## Ag3Cd2 (space group Immm), -4.5% uniaxial strain along [001]
hybrid DFT (HSE06) results
DOS within ~0.2 eV of EF: 0.241 states/eV per atom
energy relative to the unstrained structure: 9.904 meV per atom
σ (uniaxial, tension positive): -3.764 GPa

## HfNbC (space group P3m1)
hybrid DFT (HSE06) results
DOS within ~0.2 eV of EF: 0.824 states/eV per atom
average electron speed at the Fermi level: 3.266 10⁵ m/s

## Ni2VSi2 (space group I4/mmm), on the lattice of TaNi2Si2
DFT (r2SCAN) results
DOS within ~0.2 eV of EF: 0.420 states/eV per atom
spin polarization P close to the Fermi level: -59.02 %
maximum atom-resolved spin moment: 1.292 Bohr magnetons

## Mo2HfTaP4 (space group Amm2), on the lattice of TaNbMo2P4
hybrid DFT (HSE06) results
DOS within ~0.2 eV of EF: 0.218 states/eV per atom

## GaTa2C MAX phase, +1.2% biaxial strain in the (0001) plane
AM05 results
DOS within ~0.2 eV of EF: 0.392 states/eV per atom
energy relative to the unstrained structure: 3.743 meV per atom
mean in-plane stress σ∥ (positive = tensile): 3.676 GPa

## Bi2In2NiAg (space group F222)
DFT (PBEsol) results
DOS within ~0.2 eV of EF: 0.458 states/eV per atom

## AgZn5 (space group P4/mmm)
DFT (r2SCAN) results
DOS within ~0.2 eV of EF: 0.265 states/eV per atom
directionally averaged bare plasma frequency: 9.297 eV
in-plane Drude plasma frequency: 9.454 eV
c-axis unscreened plasma energy: 8.975 eV
mean ρ0 × λ over crystal directions: 8.056 10⁻¹⁶ Ω m²
(ρλ)_ab: 7.854 10⁻¹⁶ Ω m²

## Ni2PtSc (space group P4/mmm), at 10 GPa
HSE12 results
DOS within ~0.2 eV of EF: 0.254 states/eV per atom
spin polarization P close to the Fermi level: -25.17 %
maximum atom-resolved spin moment: 0.748 Bohr magnetons